{"compound": "In3Ga2N5", "space_group": "C2/m", "method": "r2SCAN", "average distance from the Ga site to its 6 nearest neighbors [Å]": 2.186}
{"compound": "Cu2GaLaCa2Se6", "space_group": "Pm, No. 6", "method": "HSE06", "average distance from the Ga site to its 6 nearest neighbors [Å]": 2.685}